{"formula": "amorphous 1:3:2 indium-gallium-zinc oxide", "case": "O atom (neighbours Ga at 1.86 Å (which has 4 O), Ga at 1.88 Å (4 O), Ga at 1.89 Å (4 O)), non-defective cell, melt-quench realization 4", "xc": "HSE06 ΔSCF on r2SCAN geometries", "remark": "not checked against measurements; a learned potential made the glass", "O 1s binding energy relative to the average for oxygen in the defect-free film [eV]": 0.97}
{"formula": "amorphous 4:2:3 indium-gallium-zinc oxide", "case": "O atom (neighbours Ga at 1.82 Å (which has 4 O), Zn at 1.95 Å (4 O), In at 2.23 Å (5 O)), non-defective cell, melt-quench realization 2", "xc": "HSE06 ΔSCF on r2SCAN geometries", "remark": "not checked against measurements; a learned potential made the glass", "O 1s binding energy relative to the average for oxygen in the defect-free film [eV]": -0.04}
{"formula": "lanthanum-doped HfO2/SiO2 on (001) silicon", "case": "O atom (bonded to 2 Si at 1.61 to 1.62 Å with an angle of 125°; 2.3 Å into the amorphous SiO2 from the SiO2/HfO2 interface nearest the channel's upper face) in a stack", "xc": "r2SCAN ΔSCF on HSE06 geometries", "remark": "atoms' shifts narrowly missed their lab check; one small model of the interface", "O 1s BE shift (vs. mean line inside the a-SiO2 on top of the channel) [eV]": -0.12}
{"formula": "amorphous ternary oxide containing indium and gallium in a mole ratio of 1 to 1", "case": "O atom (neighbours Ga at 1.83 Å (which has 4 O), Ga at 1.87 Å (4 O), In at 2.09 Å (5 O)), non-defective cell, melt-quench realization 3", "xc": "r2SCAN ΔSCF", "remark": "not checked against measurements; a learned potential made the glass", "O 1s binding energy relative to the average for oxygen in the defect-free film [eV]": 0.42}
{"formula": "amorphous 2:1:2 indium-gallium-zinc oxide", "case": "O atom (neighbours Zn at 1.96 Å (which has 4 O), In at 2.08 Å (5 O), In at 2.09 Å (6 O); 3.01 Å from the defect) at an O vacancy (charge 0; the missing O was bonded to 1 In and 2 Ga; nearest metals Ga at 1.6 Å, Ga at 1.6 Å, In at 2.7 Å, Ga at 3.2 Å and Zn at 3.3 Å)", "xc": "LAK ΔSCF on r2SCAN geometries", "remark": "not checked against measurements; a learned potential made the glass", "O 1s binding energy relative to the average for oxygen in the defect-free film [eV]": -0.47}
{"formula": "amorphous In2O3", "case": "O atom (of those within 4 Å) whose 1s level changes most at an O vacancy (charge +2)", "xc": "HSE06 ΔSCF on r2SCAN geometries", "remark": "not checked against measurements; a learned potential made the glass; without the cell's charged background, about 0.2 eV higher per unit of positive charge; some sites aren't minima in HSE06; some sites include a lasting rearrangement of the glass", "ΔEB(O 1s) relative to the O average in the defect-free film (mean of 16 sites) [eV]": 0.34, "XPS binding-energy shift of O 1s from the oxygen average in the defect-free film (lowest value among 16 sites) [eV]": -0.57, "O 1s BE shift vs. the defect-free film's O mean (highest of 16 sites) [eV]": 1.10, "mean shift in O 1s core-electron binding energy (ΔCEBE) across the 9 sites whose first coordination shell is 3 In, measured from the O average in the defect-free film [eV]": 0.10, "mean shift in O 1s core-electron binding energy (ΔCEBE) across the 7 sites whose first coordination shell is 4 In, measured from the O average in the defect-free film [eV]": 0.64}
{"formula": "pristine molybdenum (110) substrate", "case": "O atom (bonded to H, and to 3 Mo of the surface) of intact adsorbed OH, adsorbate coverage of 0.89 per nm²", "xc": "r2SCAN ΔSCF on r2SCAN+rVV10 geometries", "remark": "not checked against measurements", "O 1s BE shift from O with 2 bonded H neighbors in H2O vapor (WF of the adsorbate-free surface added) [eV]": -2.87, "initial-state component of the O 1s XPS chemical shift with respect to O coordinated by 2 H in gaseous H2O, after addition of the adsorbate-free substrate's work function [eV]": 2.11, "relaxation contribution to the O 1s chemical shift relative to O bonded to 2 H in the free H2O molecule, after addition of the adsorbate-free substrate's work function [eV]": -4.98}
{"formula": "CoSi2(111) (bare, Si-Co-Si termination)", "case": "O atom (bonded to C, and to Si of the surface; one of 2 alike) of intact adsorbed CO2, adsorbate coverage of 0.91 per nm²", "xc": "RPBE ΔSCF on r2SCAN+rVV10 geometries", "remark": "not checked against measurements", "O 1s XPS chemical shift referenced to O bonded to C in the free CO2 molecule after addition of the adsorbate-free surface's work function [eV]": -4.60}
{"formula": "SiO2 on Si(110)", "case": "O atom (bonded to 1 H at 1.00 Å and 2 Si at 1.74 Å; bonded to the added H; 2.6 Å into the amorphous SiO2 from the interface) at interstitial H (charge +1; 3.0 Å into the amorphous SiO2 from the interface) in a stack", "xc": "r2SCAN ΔSCF on HSE06 geometries", "remark": "atoms' shifts narrowly missed their lab check; one small model of the interface", "oxygen 1s binding energy minus its average over the interior of the amorphous SiO2 lacking the defect [eV]": 3.15}
{"formula": "zinc-blende GaAs", "sg": "F-43m", "case": "O on As's site next to Si on Ga's site, charge 0, atom: O with 1 Si at 1.62 Å and 1 Ga at 1.97 Å, part of the defect", "xc": "r2SCAN ΔSCF", "remark": "such values missed their lab check; one k-point can split like atoms by about 0.3 eV", "O 1s core-level binding energy shift relative to substitutional O on the As site in charge state +1 [eV]": -0.33, "initial-state component of the O 1s XPS chemical shift, referenced to oxygen substituting for arsenic in the +1 charge state [eV]": -0.91, "final-state contribution to the O 1s core-level shift relative to O on the As site in charge state +1 [eV]": 0.58}
{"formula": "pristine iridium (111) substrate", "case": "O atom (bonded to 2 H, and to Ir of the surface) of intact adsorbed H2O, adsorbate coverage of 0.98 per nm²", "xc": "r2SCAN ΔSCF on r2SCAN+rVV10 geometries", "remark": "not checked against measurements", "O 1s BE shift from O with 2 bonded H neighbors in H2O vapor (WF of the adsorbate-free surface added) [eV]": -1.21, "initial-state component of the O 1s XPS chemical shift with respect to O coordinated by 2 H in gaseous H2O, after addition of the adsorbate-free substrate's work function [eV]": 2.80, "relaxation contribution to the O 1s chemical shift relative to O bonded to 2 H in the free H2O molecule, after addition of the adsorbate-free substrate's work function [eV]": -4.01}
{"formula": "amorphous 1:1:2 indium-gallium-zinc oxide", "case": "O atom (neighbours Zn at 1.83 Å (which has 3 O), Ga at 1.85 Å (4 O), Zn at 1.95 Å (5 O); 3.5 Å from the defect) at an O vacancy holding one H (charge +1; as H on metal; the missing O was bonded to 1 Ga and 2 Zn; nearest metals Ga at 1.8 Å, Zn at 2.0 Å, Zn at 2.5 Å, Zn at 3.5 Å and Zn at 3.7 Å)", "xc": "HSE06 ΔSCF on r2SCAN geometries", "remark": "not checked against measurements; a learned potential made the glass; without the cell's charged background, about 0.2 eV higher per unit of positive charge", "O 1s binding energy relative to the average for oxygen in the defect-free film [eV]": -0.16}